Simulation summary

When SnPt4Ge in C2/c is calculated with r²SCAN, the colour CIELAB (L*) is 80, the colour CIELAB (a*) is -1, the colour CIELAB (b*) is 4 and the colour CIELAB (C*) is 4.

We ran r²SCAN on ZnAuTi in P-6m2 and found that its resistivity times mean free path along worst axis is 26.0 ×10⁻¹⁶ Ω m².

We ran r²SCAN+U on CrIn2NaF6 in Fm-3m and found that its energy above hull is 35 meV/atom and its density is 4.67 g/cm³.

When CaF in P4/nmm is calculated with r²SCAN+rVV10, the energy of formation is -3.2 eV/atom.

We ran r²SCAN on Bi2Sr4O9 in P2_1/c and found that its shear modulus is 51.0 GPa, its Young's modulus is 132 GPa, its Poisson ratio is 0.29, its density is 6.55 g/cm³, its hydrostatic bulk modulus is 105 GPa and its universal anisotropy index is 0.21.

When Ga6V5Ta in P2/m is calculated with r²SCAN, the resistivity times mean free path along worst axis is 24.1 ×10⁻¹⁶ Ω m².

We ran r²SCAN on Au2O6S in Pc and found that its energy of formation is -0.6 eV/atom.

We ran r²SCAN+U on Mn2OF3 in Pnma and found that its field gradient Vzz (O) is -9.37 ×10²¹ V/m², its field gradient's asymmetry (O) is 0.06, its quadrupole coupling size (O) is 5.80 MHz and its highest NQR line (O) is 1.74 MHz.